DFT results

rhombohedral FOY in R-3m, rhombohedral, N<sub>F</sub> defect by r²SCAN -> closest nitrogen–oxygen distance, charge state +4 1.28 angstrom, Δr(N) from the lattice site, q = +4 0.45 angstrom, closest nitrogen–oxygen distance, charge state +3 1.37 angstrom, Δr(N) from the lattice site, q = +3 0.23 angstrom, closest nitrogen–oxygen distance, charge state +2 1.28 angstrom, Δr(N) from the lattice site, q = +2 1.30 angstrom
tetragonal BaTiO3 in P4mm, N on O's site, on the 2c site with 2 Ti neighbours at a mean 1.99 Å by HSE06 (remark: the perfect host is probably unstable at 0 K) -> closest nitrogen–oxygen distance, charge state +2 1.34 angstrom, Δr(N) from the lattice site, q = +2 0.21 angstrom, closest nitrogen–titanium distance, charge state -1 1.86 angstrom, Δr(N) from the lattice site, q = -1 0.03 angstrom
O<sub>6</sub>Pb<sub>2</sub>TiZr in R3m, rhombohedral, N<sub>i</sub> defect by HSE06 -> closest nitrogen–oxygen distance, charge state +3 1.26 angstrom, closest nitrogen–oxygen distance, charge state 0 1.33 angstrom, closest nitrogen–oxygen distance, charge state -1 1.44 angstrom